We ran HSE06@PBE on the (010) surface of GeSiN2O (Cc) (8.5 Å film) and found that its calculated bandgap energy is 3.6 eV. When the (010) face of In₃AsSb₂ (Imm2) (film thickness 13.8 Å) is calculated with PBE, the calculated bandgap energy is 0.2 eV. When the (100) surface of Ga6P5As (C2) (5.9 Å film) is calculated with HSE06@PBE, the calculated bandgap energy is 1.0 eV. We ran PBE0@PBE on a 2D slab of ordered InSe₀.₅S₀.₅ (Cm) (2-layer slab) and found that its calculated bandgap energy is 2.5 eV. We ran PBE0 on Ba2TiSnO6 (Fm-3m) and found that its calculated bandgap energy is 5.0 eV. When the (110) surface of LiAgF2 (I-42d) (5.5 Å film) is calculated with HSE06@PBE, the calculated bandgap energy is 4.0 eV. We ran B3LYP on a sheet of V2MoO8 (Cm) (2 layers) and found that its calculated bandgap energy is 2.2 eV. We ran PBEsol on the (010) face of GaNiPdAs (Pmn2₁) (film thickness 5.6 Å) and found that its calculated bandgap energy is 0.0 eV.